{"compound": "KNOF₂", "space_group": "Pnma", "system": "neutral V(F), under fluorine-rich conditions", "method": "r²SCAN", "defect formation energy [eV]": 2.85}